Calculations on Sb4 Se3 Te3 (Pmc2_1, #26) with HSE06+D3 yield a magnetic moment of 0.00 μB/atom.

Calculations on Cd1 Mg3 Rh4 (R-3m, #166) with r²SCAN yield a magnetic moment of 0.00 μB/atom.